Simulation summary

At the transition-state theory on r2SCAN+rVV10 level, the reaction O-[C3H9Si]* + ZnEt2 → O-ZnEt* + [C3H9Si]Et (ZnEt2 = diethylzinc) at a full inhibitor layer of (dimethylamino)trimethylsilane (bound by SiMe3(NMe2) + H* → SiC3H9* + C2H7N; 2.8 per nm²) on amorphous SiO2 with 4.1 OH per nm² (1.45 nm² cell, gas at 10 Pa) (remark: not checked against measurements; one patch of a glass that a learned potential made; the slab has a lower form; with estimated vibrations) shows a log10(A / s⁻¹) for the reaction from the adsorbed state at 250 °C of 11.3 and a log10[k(250 °C)/s⁻¹] for the adsorbed precursor state reacting of -7.4.

At the transition-state theory on r2SCAN+rVV10 level, the reaction [C4H8O]* + Mo(CO)6 → [C4H8O]Mo(CO)5* + CO at a full inhibitor layer of butanal (bound by butanal → C4H8O*; 0.9 per nm²) on a-Si3N4 with 4.3 NH2/nm² and 4.3 NH/nm² (in-plane cell area 1.16 nm², pressure of the gas 10 Pa) (remark: not checked against measurements; a higher saddle may lie on the way; from a constrained structure, not a true saddle; its edge-sharing tetrahedra may be unusually reactive; one patch of a glass that a learned potential made; the slab has a lower form; with estimated vibrations) shows a log10(A / s⁻¹) for the reaction from the adsorbed state at 250 °C of 12.2 and a log10[k(250 °C)/s⁻¹] for the adsorbed precursor state reacting of -11.6.

At the transition-state theory on r2SCAN+rVV10 level, the reaction [C5H14NSi]* + HfI4 → I* + [C5H14NSi]HfI3* at a full inhibitor layer of (dimethylamino)trimethylsilane (bound by SiMe3(NMe2) → SiC5H14N* + ½ H2; 1.9 per nm²) on bare Ru(0001) (1.57 nm² cell, gas at 10 Pa) (remark: not checked against measurements; an unconfirmed saddle; with estimated vibrations) shows a log10(A / s⁻¹) for the reaction from the adsorbed state at 250 °C of 13.0 and a log10[k(250 °C)/s⁻¹] for the adsorbed precursor state reacting of 8.6.

According to transition-state theory on r2SCAN+rVV10, the reaction [C6H5N]H* + HfCp(NMe2)3 → [C6H5N]Hf(C5H5)(NMe2)2* + HNMe2 (HfCp(NMe2)3 = (cyclopentadienyl)tris(dimethylamido)hafnium) at a full inhibitor layer of aniline (bound by aniline + OH* → C6H6N* + H2O; 4.2 per nm²), less one molecule per cell, on a-HfO2 slab with 6.7 surface OH per nm² (in-plane cell area 1.19 nm², pressure of the gas 10 Pa) (remark: not checked against measurements; an unconfirmed saddle; one patch of a glass that a learned potential made; with estimated vibrations) has a log10(A / s⁻¹) for the reaction from the adsorbed state at 250 °C of 10.1 and a log10[k(250 °C)/s⁻¹] for the adsorbed precursor state reacting of -7.0.

At the transition-state theory on r2SCAN+rVV10 level, the reaction MoOCl4 → MoOCl3* + Cl* at a full inhibitor layer of butanal (bound by butanal → C4H7O* + ½ H2; 4.0 per nm²) on clean W(110) (in-plane cell area 1.48 nm², pressure of the gas 10 Pa) (remark: not checked against measurements; from a constrained structure, not a true saddle; the adsorbed precursor is ionized, so this holds only at about one per cell; the inhibitors move aside, over an unknown barrier; the top may be a constrained point on the way into the layer; with estimated vibrations) shows a log10(A / s⁻¹) for the reaction from the adsorbed state at 400 °C of 12.2 and a log10[k(400 °C)/s⁻¹] for the adsorbed precursor state reacting of 10.5.

At the transition-state theory on r2SCAN+rVV10 level, the reaction SiMe2(NMe2)2 → SiMe2(NMe2)* + NMe2* (SiMe2(NMe2)2 = bis(dimethylamino)dimethylsilane) on a-Al2O3 slab with 7.2 surface OH per nm² (in-plane cell area 1.11 nm², pressure of the gas 10 Pa) (remark: this method missed its lab check on sticking probabilities; one patch of a glass that a learned potential made; other bonds change too; the saddle covers only part of the step; the slab has a lower form; with estimated vibrations) shows a log10(A / s⁻¹) for the reaction from the adsorbed state at 250 °C of 11.7 and a log10[k(250 °C)/s⁻¹] for the adsorbed precursor state reacting of -4.0.